Computed values

At the HISS level, CaPb4Se3S2 [Cm, no. 8] (remark: doubtful: it includes the strain energy of another functional's geometry) shows an energy of mixing from CaPb4S5 and CaPb4Se5 in the I4/m structure of 6.283 meV/atom.